According to optB88-vdW//r2SCAN+rVV10, the reaction Ru(PhEt)(Et-chd) → Ru(PhEt)* + Et-chd (Ru(PhEt)(Et-chd) = (1-ethyl-1,4-cyclohexadiene)(ethylbenzene)ruthenium) at a full inhibitor layer of butylphosphonic acid (bound by BuPO3H2 + OH* → PC4H10O3* + H2O; 0.7 per nm²) on methylated amorphous SiO2 (a model of SiOCH), with 2.8 Si-CH3 and 1.4 OH per nm² (1.45 nm² cell) (remark: not checked against measurements; one patch of a glass that a learned potential made; the slab may have a lower form) has a reaction energy from the separated reactants to the separated products of 3.11 eV.
According to optB88-vdW//rev-vdW-DF2, CH2OH* → HCHO* + H* on the Si-terminated TaSi2(10-12) surface (remark: not checked against measurements; the surface itself rearranges) has a ΔE_rxn (species adsorbed separately) of -0.68 eV.
According to rev-vdW-DF2, CHCHCHC* → CCHCHC* + H* on W(110) (remark: not checked against measurements) has a ΔE_rxn (species adsorbed separately) of -0.36 eV.
According to RPBE//r2SCAN+rVV10, the reaction Ru(tmm)(CO)3 → Ru(tmm)(CO)2* + CO (Ru(tmm)(CO)3 = tricarbonyl(trimethylenemethane)ruthenium) on TiN(111), with a full layer of O in the places of the next N, and H on one O in three (0.93 nm² cell) (remark: not checked against measurements) has a ΔE, separated reactants → adsorbed products of 1.87 eV, a reaction energy from the separated reactants to the separated products of 1.72 eV and an energy of desorption of the volatile product of -0.15 eV.
At the rev-vdW-DF2//r2SCAN+rVV10 level, the reaction [C6H4N3]* + MoO2Cl2 → Cl* + [C6H4N3]MoO2Cl at a full inhibitor layer of benzotriazole (bound by benzotriazole + NH2* → C6H4N3* + NH3; 3.4 per nm²), less one molecule per cell, on amorphous Si3N4 with 4.3 NH2 and 4.3 NH per nm² (1.16 nm² cell) (remark: not checked against measurements; its edge-sharing tetrahedra may be unusually reactive; one patch of a glass that a learned potential made; the slab has a lower form) shows a ΔE, separated reactants → adsorbed products of -0.15 eV and a reaction energy from the separated reactants to the separated products of 0.50 eV.
At the RPBE//rev-vdW-DF2 level, the surface reaction SiH3SiH2(a) → SiH3(a) + SiH2(a) over Si-terminated IrSi(011) (axes b < a < c) (remark: not checked against measurements; an adsorbate has partly split) shows a ΔE_rxn (species adsorbed separately) of -0.62 eV.
At the RPBE//rev-vdW-DF2 level, the reaction Mo(C2H4)Cp2Cl* → MoCp2Cl* + C2H4* on Mo(110) (remark: this method puts whole depositions too far uphill) shows a ΔE_rxn (species adsorbed separately) of -0.24 eV.
At the r2SCAN+rVV10//rev-vdW-DF2 level, the reaction Ti(CH3)Cl3* + Si* → Ti(CH3)Cl2* + SiCl* on Si-terminated C49-TiSi2(021) (axes a < c < b) (remark: this method puts whole depositions too far uphill; the surface itself rearranges) shows a ΔE_rxn (species adsorbed separately) of -1.39 eV.
According to ωB97M-V//r2SCAN+rVV10 with a CCSD(T) cluster correction, the reaction SiH4(g) + Cl* → SiH3* + HCl(g) (exchange with a surface group; the two bonds swap partners) at a surface Si atom on Si(001)-(2×1):Cl (2.36 nm² slab cell) (remark: not checked against measurements; other bonds change too) has a reaction energy from separated reactants to separated products of 0.53 eV and a product-complex energy relative to the separated reactants (products adsorbed, not yet desorbed) of 0.64 eV.
According to RPBE//rev-vdW-DF2, SiH2I2* → SiHI2* + H* on the Si-terminated Mo3Si(110) surface (remark: not checked against measurements) has a ΔE_rxn (species adsorbed separately) of 0.09 eV.
According to rev-vdW-DF2, the reaction Ir(Cp)* → Ir(cyclo[CCHCHCHCH])* + H* on Ir(111) (remark: this method puts whole depositions too far uphill) has a ΔE_rxn (species adsorbed separately) of 0.62 eV.
At the rev-vdW-DF2 on r2SCAN+rVV10 geometries level, the reaction Si-O + HCl → Si-Cl + H-O of one molecule with one Si-O bond in Si36F8O68 model of FSG (SiOF) containing 7 atom % F (one site chosen for a low-lying TS, d(Si–O) = 1.63 Å, ∠Si–O–Si = 132°, 4 O on the attacked Si, 2 Si on the leaving O) (remark: the same calculation in r2SCAN+rVV10 missed its lab check on reaction energies; the glass is a bond-switching model) shows a ΔrE relative to the infinitely separated molecule and glass, negative if exoergic of 0.84 eV.
According to RPBE//rev-vdW-DF2, CH3CH2CHC* → CH3CHCHC* + H* on Rh(211) (remark: not checked against measurements) has a ΔE_rxn (species adsorbed separately) of -0.31 eV.
According to r2SCAN+rVV10, the reaction [C12H28NSi]* + Hf(NMe2)4 → NMe2* + [C12H28NSi]Hf(NMe2)3* (Hf(NMe2)4 = tetrakis(dimethylamido)hafnium) at a full inhibitor layer of (dimethylamino)dimethyl(octyl)silane (bound by SiMe2(nOct)(NMe2) → SiC12H28N* + ½ H2; 1.3 per nm²) on bare Cu(111) slab (lateral cell area: 1.48 nm²) (remark: not checked against measurements) has a ΔE, separated reactants → adsorbed products of 0.38 eV.
According to r2SCAN+rVV10//rev-vdW-DF2, the elementary step cyclo[C(CHCH)CHCHCHCHCH]* + O* -> cyclo[C(CHC)CHCHCHCHCH]* + OH* on the Ru(10-15) surface (remark: not checked against measurements) has a ΔE_rxn (species adsorbed separately) of -0.09 eV.
At the optB88-vdW//rev-vdW-DF2 level, the reaction Ni(iPr-dad)2* → Ni(iPr-dad)* + iPr-dad* on Al/Ni-terminated NiAl(110) (iPr-dad: 1,4-diisopropyl-1,4-diazabutadiene) (remark: this method puts whole depositions too far uphill) shows a ΔE_rxn (species adsorbed separately) of -1.50 eV.
At the optB88-vdW//r2SCAN+rVV10 level, the reaction O-H* + MoCl5 → O-MoCl4* + HCl at a full inhibitor layer of ethanol (bound by EtOH + OH* → C2H5O* + H2O; 5.9 per nm²) on amorphous HfO2 with 6.7 OH per nm² (1.19 nm² cell) (remark: not checked against measurements; one patch of a glass that a learned potential made) shows a reaction energy from the separated reactants to the separated products of -0.46 eV.
At the optB88-vdW//rev-vdW-DF2 level, the reaction Al(acac)(CH3)* → Al(CH3)* + acac* on Ni(111) (acac: acetylacetonate) (remark: this method puts whole depositions too far uphill) shows a ΔE_rxn (species adsorbed separately) of 1.02 eV.
According to RPBE//rev-vdW-DF2, the reaction NO* → N* + O* on Si-terminated hexagonal MoSi2(10-11) (remark: not checked against measurements) has a ΔE_rxn (species adsorbed separately) of -2.51 eV.
According to RPBE//rev-vdW-DF2, the surface reaction SiClCH3* → SiCH3* + Cl* on the Ni-terminated δ-Ni2Si(100) surface (axes b < a < c) (remark: not checked against measurements) has a ΔE_rxn (species adsorbed separately) of -0.20 eV.
According to r2SCAN+rVV10//rev-vdW-DF2, the surface reaction Ti(cyclo[CCHCHCHCHCH])(ads) → Ti(ads) + cyclo[CCHCHCHCHCH](ads) on Al3Ti(110) (Al termination) (remark: this method puts whole depositions too far uphill; may include the slab's own magnetism) has a ΔE_rxn (species adsorbed separately) of 1.59 eV.
According to PBE0-D3(BJ) on r2SCAN+rVV10 geometries, the reaction Si-C + HCl → Si-Cl + H-C of one molecule with one Si-C bond in a-SiCN:H with 39 at.% H (modeled as Si36N22C28H54) (attack at Si with 1 N and 3 C nearest neighbors, breaking a typical 1.91 Å bond to C, which has 4 Si neighbors and bond angles of 99°, 102° and 108° with that bond) (remark: the same calculation in r2SCAN+rVV10 missed its lab check on reaction energies; the glass is a bond-switching model; the molecule splits at another bond first) has a ΔrE relative to the infinitely separated molecule and glass, negative if exoergic of 0.27 eV.
At the optB88-vdW//rev-vdW-DF2 level, the reaction Co(iPr-amd)* + O* → Co(CH3CH(CH2)NC(CH3)NCH(CH3)CH3)* + OH* on Co(0001) (iPr-amd: N,N'-diisopropylacetamidinate) (remark: this method puts whole depositions too far uphill) shows a ΔE_rxn (species adsorbed separately) of 0.33 eV.
At the RPBE//rev-vdW-DF2 level, the reaction PO* → O* + P* on Si-terminated NiSi2(111) (remark: not checked against measurements) shows a ΔE_rxn (species adsorbed separately) of 0.01 eV.